Computed values

Task: estimate the DFT-PBEsol result for In_4 on α-cristobalite SiO<sub>2</sub>(101) with 4.9 F/nm² (unreacted adsorbed state) (remark: the same calculation in r2SCAN+rVV10 missed its lab check).
Answer: energy of the heaped or upright form less the flat-lying form -0.01 eV

Q: What does rev-vdW-DF2 give for Ag cluster with 6 atoms on H-covered Si(111), at one H per top Si atom (unreacted adsorbed state) (remark: the same calculation in r2SCAN+rVV10 missed its lab check; a larger cell may hold a lower, longer shape; rests on an intact structure that is metastable against reacting with the surface)?
A: The energy of the heaped or upright form less the flat-lying form is 0.00 eV.

Task: estimate the RPBE result for Fe6 cluster on W(110) (unreacted adsorbed state) (remark: the same calculation in r2SCAN+rVV10 missed its lab check).
Answer: energy of the heaped or upright form less the flat-lying form 1.13 eV

Q: What does r²SCAN+rVV10 give for a 4-atom W cluster on bare MgO(100) (unreacted with the surface) (remark: this method missed its lab check; the flat form isn't level)?
A: The energy of the heaped or upright form less the flat-lying form is 0.38 eV.

Q: What does DFT-PBEsol give for W_2 cluster on 1L-MoTe<sub>2</sub> (unreacted adsorbed state) (remark: the same calculation in r2SCAN+rVV10 missed its lab check; rests on an intact structure that is metastable against reacting with the surface)?
A: The energy of the heaped or upright form less the flat-lying form is 0.21 eV.

Task: estimate the RPBE result for W_3 adsorbed on NH-for-N substituted TiN(111) (the next N layer fully replaced by NH) (unreacted adsorbed state) (remark: the same calculation in r2SCAN+rVV10 missed its lab check; rests on an intact structure that is metastable against reacting with the surface; an idealized termination).
Answer: energy of the heaped or upright form less the flat-lying form -3.12 eV

Task: estimate the RPBE result for a 4-atom Co cluster on θ-TaN(0001), with a full layer of NH in the places of the next N (unreacted with the surface) (remark: the same calculation in r2SCAN+rVV10 missed its lab check; a lower flat form between the capping groups may have been missed; its magnetic state differs between methods; an idealized termination).
Answer: energy of the heaped or upright form less the flat-lying form -2.41 eV

Task: estimate the rev-vdW-DF2 result for Co6 adsorbed on single-layer 1T-HfS<sub>2</sub> (unreacted adsorbed state) (remark: the same calculation in r2SCAN+rVV10 missed its lab check; a larger cell may hold a lower, longer shape; rests on an intact structure that is metastable against reacting with the surface; the flat form isn't level).
Answer: energy of the heaped or upright form less the flat-lying form 0.09 eV

Q: What does r²SCAN+rVV10 give for Sn6 cluster on Ti(0001) (unreacted adsorbed state) (remark: this method missed its lab check; the slab's magnetism may be an artefact)?
A: The energy of the heaped or upright form less the flat-lying form is 0.54 eV.

Q: What does DFT-PBEsol give for a 5-atom Ag cluster on Ta(110) (unreacted with the surface) (remark: the same calculation in r2SCAN+rVV10 missed its lab check)?
A: The energy of the heaped or upright form less the flat-lying form is 1.10 eV.

Q: What does DFT-PBEsol give for Mn_6 cluster on 1L-MoS<sub>2</sub> (unreacted adsorbed state) (remark: the same calculation in r2SCAN+rVV10 missed its lab check)?
A: The energy of the heaped or upright form less the flat-lying form is -1.64 eV.

Q: What does r²SCAN+rVV10 give for a cluster of 6 W atoms on the bare AlN(10-10) surface (unreacted adsorbed state) (remark: this method missed its lab check; a larger cell may hold a lower, longer shape; the flat form isn't level)?
A: The energy of the heaped or upright form less the flat-lying form is 0.55 eV.

Q: What does r²SCAN+rVV10 give for a 5-atom Ru nanocluster on the hydroxylated α-Al<sub>2</sub>O<sub>3</sub>(0001) surface carrying 15.3 bridging OH per nm² (unreacted adsorbed state) (remark: this method missed its lab check; the program warned about an electronic state; the flat form isn't level)?
A: The energy of the heaped or upright form less the flat-lying form is -0.75 eV.

Task: estimate the r²SCAN+rVV10 result for the Ru_3 cluster supported on bare rutile TiO<sub>2</sub>(110) (unreacted adsorbed state) (remark: this method missed its lab check; depends on the slab's thickness).
Answer: energy of the heaped or upright form less the flat-lying form 0.38 eV

Task: estimate the HSE06+D3(BJ)//r²SCAN+rVV10 result for Ru_4 on clean β-Si<sub>3</sub>N<sub>4</sub>(0001) (unreacted adsorbed state) (remark: the same calculation in r2SCAN+rVV10 missed its lab check; the surface is metastable, as it has a lower form).
Answer: energy of the heaped or upright form less the flat-lying form 0.71 eV

Task: estimate the RPBE result for a 4-atom W cluster on bare TaC(100) (unreacted with the surface) (remark: the same calculation in r2SCAN+rVV10 missed its lab check).
Answer: energy of the heaped or upright form less the flat-lying form 2.38 eV